DFT results

crystal, space group, case, method, remark, result
Fe8 Si1, I4/mmm, -, DFT-PBEsol, doubtful, polycrystalline shear wave velocity 4.162 km/s; Debye temperature from elastic wave velocities 631.4 K
S3 Se3 Te2 Zn8, P3m1, "tellurium-site bismuth (site 1 of 2), 1 out of 6", DFT-PBEsol, -, computed HOMO-LUMO energy gap ΔEHL 0.000 eV